formula, space group, theory, long-wavelength refractive index, high-frequency dielectric constant, optical constant n at 589 nm, long-wavelength refractive-index anisotropy, optical birefringence at 589 nm, Vd
MgBeSe2, "Cm, no. 8", r²SCAN shifted to the HSE06 gap, 2.23, 4.96, 2.31, 0.014, 0.018, 21